| formula | system | functional | remark | result |
|---|---|---|---|---|
| O_i in low-density a-InGaZnO₄ (ρ = 5.24 g/cm³) | at a site where it rests at charge 0 as a peroxide ion, with O bonded to Ga at 1.94 Å, Ga at 1.97 Å, and O bonded to Zn at 1.97 Å, In at 2.34 Å | HSE06 (relaxed in HSE06) | a learned potential made the glass; not checked against measurements, and a related check on crystals missed; the RPA puts such levels lower in energy; one site in one model; includes a lasting rearrangement of the glass | trap depth Ec − Et (0/2-) 0.91 eV |
| low quartz (SiO₂) | germanium-for-silicon substitution paired with a native oxygen interstitial (Ge_Si–Oᵢ), charge +2, spin 1, about C1 symmetry, nucleus: O with 1 O at 1.22 Å, part of the defect and with the most spin | DD-PBE0 on HSE06 geometries | - | isotropic part of the ¹⁷O hyperfine tensor -56.5 MHz; A_dip(¹⁷O) (A∥ = A_iso + 2A_dip) 58.5 MHz; nuclear quadrupole coupling constant of ¹⁷O -7.45 MHz; spin density integrated over the atom's Voronoi cell 1.215 electrons |